Calculated properties

Q: What does r2SCAN meta-GGA give for Ru5SnTa4 (P4/mmm, no. 123)?
A: The ħω_p (intraband, unscreened) is 4.14 eV, the smallest principal Drude plasma energy ħω_p is 1.63 eV, the lowest plasmon energy is 16.58 eV, the solar absorptance of an opaque sample is 44 %, the daylight transmission at 10 nm thickness is 18 % and the hyperbolic window width is 0.00 eV.

Task: estimate the r2SCAN meta-GGA result for Fe4PdPt3 (Pmmm, no. 47).
Answer: calculated energy band gap 0.00 eV

Q: What does HSE06 hybrid DFT give for La2ZnMnO6 (R-3)?
A: The calculated lowest direct bandgap is 3.59 eV.

Q: What does r2SCAN+U give for Pb2VO(SeO3)3 (P21/c)?
A: The effective mass of electrons is 12.00 m_e.

Task: estimate the r2SCAN meta-GGA result for CGaTi3 (P4/mbm, no. 127).
Answer: avg. Bader charge (Ti) 1.32 e, avg. Bader charge (Ga) -1.65 e and avg. Bader charge (C) -2.32 e

Q: What does r2SCAN meta-GGA give for Cu3LaSi (Cmcm, no. 63)?
A: The worst-axis resistivity scaling figure of merit ρ_0 × λ is 21.4 ×10⁻¹⁶ Ω m².

Q: What does r2SCAN meta-GGA give for Mg15Y (P-6m2, no. 187)?
A: The elastic constant C11 is 62.7 GPa, the elastic constant C12 is 37.0 GPa, the elastic constant C13 is 17.6 GPa, the elastic constant C33 is 85.5 GPa and the elastic constant C44 is 23.1 GPa.

Task: estimate the r2SCAN+U result for GeMnO6Sn (P42nm, no. 102).
Answer: volume per atom 10.2 Å³ per atom

Q: What does r2SCAN meta-GGA give for Al3Au2Sr3 (Cmcm, no. 63)?
A: The ħω_p (intraband, unscreened) is 3.36 eV, the smallest principal Drude plasma energy ħω_p is 2.41 eV, the lowest plasmon energy is 9.76 eV, the −ε_1/ε_2 at 633 nm is 0.40, the solar absorptance of an opaque sample is 41 % and the daylight transmission at 10 nm thickness is 39 %.

Q: What does r2SCAN meta-GGA give for Ge2Ni2Tm (I4/mmm, no. 139)?
A: The absolute value of the nuclear quadrupole coupling constant of germanium is 32.9 MHz and the highest Ge NQR frequency is 5.48 MHz.

Task: estimate the r2SCAN meta-GGA result for CaFeSn3 (I4mm).
Answer: shortest Fe–Sn distance 2.48 Å and shortest Ca–Sn distance 3.43 Å

Task: estimate the r2SCAN meta-GGA result for Ni3CuGa2 (P4/mmm).
Answer: imaginary part of the interband dielectric function at 0.5 eV 50, imaginary part of the interband dielectric function at 0.75 eV 29, imaginary part of the interband dielectric function at 1 eV 25, imaginary part of the interband dielectric function at 1.25 eV 20, imaginary part of the interband dielectric function at 1.5 eV 18 and imaginary part of the interband dielectric function at 2 eV 13